crystal	system	functional	remark	result
α-alumina	oxygen-site vacancy, charge -2, atom: Al with 3 O at 1.97 to 2.16 Å and 2 Al at 2.48 Å, 1.1 Å from the defect	DFT-r2SCAN	leaves out electrons in basins with no nucleus	net Bader charge on Al in the ground state 2.06 e; change in Al Bader charge relative to the perfect crystal -0.45 e
aluminum nitride	substitutional phosphorus impurity at the nitrogen site, charge 0, atom: Al with 3 N at 1.87 to 1.88 Å and 1 P at 2.18 Å, 2.2 Å from the defect	DFT-r2SCAN	-	net Bader charge on Al in the ground state 2.35 e; change in Al Bader charge relative to the perfect crystal -0.05 e
hydroxylated α-cristobalite SiO₂(101) (single silanols, 4.9 OH/nm²)	Al atom (bonded to 2 C and Cl, and to O of the surface) of intact adsorbed AlMe2Cl, 0.61 nm⁻² coverage	r2SCAN on r2SCAN+rVV10 geometries	-	Al Bader charge (ground state) 2.33 e; Bader atomic charge q(Al) in the core-hole final state, hole charge counted 2.45 e; adsorbate's uptake of Bader electrons in response to core ionisation (overstates the charge transfer) 0.14
clean NiAl(110)	surface Al atom (bonded to 6 Ni and 2 Al, and to N of the adsorbate; 0.3 Å above the adsorbate-free surface's top heavy atom; one of 2 alike) beside intact adsorbed Al(NMe2)3, 1.08 nm⁻² coverage	r2SCAN on r2SCAN+rVV10 geometries	-	Al Bader charge (ground state) 1.79 e; Bader atomic charge q(Al) in the core-hole final state, hole charge counted 0.43 e